Simulation summary

α-quartz silicon(IV) oxide, copper–carbon defect pair (Cu_i–C_Si), charge +2, spin 1/2, about C1 symmetry, nucleus: O with 2 Si at 1.63 to 1.65 Å, 2.41 Å from the atom with the most spin by HSE -> ¹⁷O A-tensor eigenvalue of smallest magnitude -9.94 MHz, ¹⁷O HFC principal value A_ii (second largest in magnitude) -9.97 MHz, largest-magnitude principal value of the ¹⁷O hyperfine tensor -24.8 MHz, core-polarization contribution to the ¹⁷O isotropic hyperfine coupling constant 3.51 MHz
theta-Al2O3 (C2/m), N on O's site, charge +2, spin 1/2, on the O site with 3 Al at a mean 1.83 Å, about C1 symmetry, nucleus: O with 3 Al at 1.73 to 1.87 Å, 2.7 Å from the atom with the most spin by HSE -> ¹⁷O A-tensor eigenvalue of smallest magnitude -2.82 MHz, ¹⁷O HFC principal value A_ii (second largest in magnitude) -2.91 MHz, largest-magnitude principal value of the ¹⁷O hyperfine tensor -15.5 MHz, core-polarization contribution to the ¹⁷O isotropic hyperfine coupling constant 3.12 MHz
hafnium(IV) oxide (Pca21, No. 29), vacancy–vacancy defect pair (Vac_O–Vac_Hf), charge -1, spin 1/2, on the O site with 3 Hf at a mean 2.10 Å, about C1 symmetry, nucleus: O with 3 Hf at 2.03 to 2.14 Å, 2.72 Å from the atom with the most spin by HSE (remark: this charge is never the stable one; the electron may be partly the host's own) -> ¹⁷O A-tensor eigenvalue of smallest magnitude -0.73 MHz, ¹⁷O HFC principal value A_ii (second largest in magnitude) -1.14 MHz, largest-magnitude principal value of the ¹⁷O hyperfine tensor -9.60 MHz, core-polarization contribution to the ¹⁷O isotropic hyperfine coupling constant 2.21 MHz
rutile tin(IV) oxide (P42/mnm, No. 136), hydrogen–vacancy defect pair (H_i–Vac_Sn), charge -2, spin 1/2, about C1 symmetry, nucleus: O with 3 Sn at 2.07 to 2.08 Å, 2.65 Å from the atom with the most spin by HSE -> ¹⁷O A-tensor eigenvalue of smallest magnitude -0.16 MHz, ¹⁷O HFC principal value A_ii (second largest in magnitude) -0.83 MHz, largest-magnitude principal value of the ¹⁷O hyperfine tensor -33.2 MHz, core-polarization contribution to the ¹⁷O isotropic hyperfine coupling constant 8.86 MHz
wurtzite ZnO (P63mc), N on O's site next to a vacancy of Zn, charge 0, spin 1/2, about C1 symmetry, nucleus: O with 4 Zn at 1.96 to 2.02 Å, 3.0 Å from the atom with the most spin by HSE (remark: this charge is never the stable one) -> ¹⁷O A-tensor eigenvalue of smallest magnitude -10.1 MHz, ¹⁷O HFC principal value A_ii (second largest in magnitude) -10.2 MHz, largest-magnitude principal value of the ¹⁷O hyperfine tensor -19.5 MHz, core-polarization contribution to the ¹⁷O isotropic hyperfine coupling constant 2.26 MHz
indium gallium zinc oxide (P2/m, No. 10), vacancy–nitrogen defect pair (Vac_O–N_O), Ga and Zn ordered in rows, charge 0, spin 1/2, on the O site with 2 Ga and 2 Zn at a mean 1.99 Å and the O site with 2 Ga and 2 Zn at a mean 2.03 Å, about C1 symmetry, nucleus: O with 2 Ga at 1.88 to 2.07 Å and 2 Zn at 2.02 to 2.04 Å, 2.07 Å from the atom with the most spin by HSE (remark: this charge is never the stable one) -> ¹⁷O A-tensor eigenvalue of smallest magnitude -51.9 MHz, ¹⁷O HFC principal value A_ii (second largest in magnitude) -52.0 MHz, largest-magnitude principal value of the ¹⁷O hyperfine tensor -79.5 MHz, core-polarization contribution to the ¹⁷O isotropic hyperfine coupling constant 6.63 MHz
anatase (titanium(IV) oxide), copper atom occupying a titanium lattice site, charge +1, spin 2, about Cs symmetry, nucleus: O with 2 Ti at 1.92 Å and 1 Cu at 1.96 Å, 1.96 Å from the atom with the most spin by HSE (remark: a lower, rearranged state exists) -> ¹⁷O A-tensor eigenvalue of smallest magnitude -3.76 MHz, ¹⁷O HFC principal value A_ii (second largest in magnitude) -4.31 MHz, largest-magnitude principal value of the ¹⁷O hyperfine tensor -33.2 MHz, core-polarization contribution to the ¹⁷O isotropic hyperfine coupling constant 8.12 MHz
aluminium nitride, vacancy–oxygen defect pair (Vac_N–O_N), charge +1, spin 1/2, about Cs symmetry, nucleus: O with 4 Al at 1.90 to 1.99 Å, part of the defect, 1.99 Å from the atom with the most spin by HSE -> ¹⁷O A-tensor eigenvalue of smallest magnitude -98.2 MHz, ¹⁷O HFC principal value A_ii (second largest in magnitude) -99.1 MHz, largest-magnitude principal value of the ¹⁷O hyperfine tensor -122 MHz, core-polarization contribution to the ¹⁷O isotropic hyperfine coupling constant 4.45 MHz
ordered Hf0.5Zr0.5O2 (Pc, No. 7), aluminum atom occupying a zirconium lattice site, polar orthorhombic phase, Hf and Zr in alternate (001) planes, charge +1, spin 1, about C1 symmetry, nucleus: O with 1 Al at 1.93 Å, 2 Hf at 2.13 to 2.42 Å and 1 Zr at 2.32 Å, 2.7 Å from the atom with the most spin by HSE (remark: a lower, rearranged state exists) -> ¹⁷O A-tensor eigenvalue of smallest magnitude 0.86 MHz, ¹⁷O HFC principal value A_ii (second largest in magnitude) 1.35 MHz, largest-magnitude principal value of the ¹⁷O hyperfine tensor -9.05 MHz, core-polarization contribution to the ¹⁷O isotropic hyperfine coupling constant 2.84 MHz
cubic yttrium sesquioxide (Ia-3, No. 206), yttrium vacancy defect, charge -2, spin 1/2, on the Y site with 6 O at a mean 2.28 Å, about C1 symmetry, nucleus: O with 3 Y at 2.29 to 2.41 Å, with the most spin by HSE (remark: this charge is never the stable one) -> ¹⁷O A-tensor eigenvalue of smallest magnitude 85.1 MHz, ¹⁷O HFC principal value A_ii (second largest in magnitude) 86.2 MHz, largest-magnitude principal value of the ¹⁷O hyperfine tensor -294 MHz, core-polarization contribution to the ¹⁷O isotropic hyperfine coupling constant 107 MHz
monoclinic zirconium(IV) oxide (P21/c, No. 14), vacancy–vacancy defect pair (Vac_Zr–Vac_O), charge -3, spin 1/2, on the O site with 3 Zr at a mean 2.09 Å, about C1 symmetry, nucleus: O with 4 Zr at 2.13 to 2.31 Å, 5.55 Å from the atom with the most spin by HSE -> ¹⁷O A-tensor eigenvalue of smallest magnitude -3.73 MHz, ¹⁷O HFC principal value A_ii (second largest in magnitude) -3.94 MHz, largest-magnitude principal value of the ¹⁷O hyperfine tensor -6.48 MHz, core-polarization contribution to the ¹⁷O isotropic hyperfine coupling constant 0.43 MHz
tetragonal SrTiO3 (I4/mcm), vacancy of Ti, charge -3, spin 1/2, about C1 symmetry, nucleus: O with 2 Ti at 1.88 to 2.05 Å and 2 Sr at 2.58 to 2.60 Å, 2.79 Å from the atom with the most spin by HSE (remark: this charge is never the stable one; some of the distortion may be the host's own) -> ¹⁷O A-tensor eigenvalue of smallest magnitude -0.08 MHz, ¹⁷O HFC principal value A_ii (second largest in magnitude) 0.69 MHz, largest-magnitude principal value of the ¹⁷O hyperfine tensor -9.07 MHz, core-polarization contribution to the ¹⁷O isotropic hyperfine coupling constant 2.27 MHz
Si2N2O (Cmc21), interstitial H, charge 0, spin 1/2, about Cs symmetry, nucleus: O with 2 Si at 1.62 Å, 2.34 Å from the atom with the most spin by HSE (remark: this charge is never the stable one) -> ¹⁷O A-tensor eigenvalue of smallest magnitude -17.1 MHz, ¹⁷O HFC principal value A_ii (second largest in magnitude) -17.1 MHz, largest-magnitude principal value of the ¹⁷O hyperfine tensor -33.0 MHz, core-polarization contribution to the ¹⁷O isotropic hyperfine coupling constant 3.75 MHz
monoclinic gallium sesquioxide, vacancy–nitrogen defect pair (Vac_O–N_O), charge +2, spin 1/2, on the O site with 4 Ga at a mean 2.01 Å and the O site with 3 Ga at a mean 1.87 Å, about C1 symmetry, nucleus: O with 3 Ga at 1.82 to 1.99 Å, 2.57 Å from the atom with the most spin by HSE -> ¹⁷O A-tensor eigenvalue of smallest magnitude -27.4 MHz, ¹⁷O HFC principal value A_ii (second largest in magnitude) -27.6 MHz, largest-magnitude principal value of the ¹⁷O hyperfine tensor -58.0 MHz, core-polarization contribution to the ¹⁷O isotropic hyperfine coupling constant 7.99 MHz
bixbyite diindium trioxide (Ia-3, No. 206), nitrogen–germanium defect pair (N_O–Ge_In), charge +1, spin 1/2, on the In site with 6 O at a mean 2.18 Å, about C1 symmetry, nucleus: O with 4 In at 2.14 to 2.23 Å, 2.85 Å from the atom with the most spin by HSE (remark: this charge is never the stable one) -> ¹⁷O A-tensor eigenvalue of smallest magnitude -3.38 MHz, ¹⁷O HFC principal value A_ii (second largest in magnitude) -3.73 MHz, largest-magnitude principal value of the ¹⁷O hyperfine tensor -23.7 MHz, core-polarization contribution to the ¹⁷O isotropic hyperfine coupling constant 5.47 MHz
3C-SiC (F-43m), O on C's site next to a vacancy of Si, 3C polytype, charge -1, spin 1/2, about Cs symmetry, nucleus: O with 3 Si at 1.83 Å, part of the defect, 3.5 Å from the atom with the most spin by HSE -> ¹⁷O A-tensor eigenvalue of smallest magnitude 2.19 MHz, ¹⁷O HFC principal value A_ii (second largest in magnitude) 3.00 MHz, largest-magnitude principal value of the ¹⁷O hyperfine tensor 3.18 MHz, core-polarization contribution to the ¹⁷O isotropic hyperfine coupling constant 0.14 MHz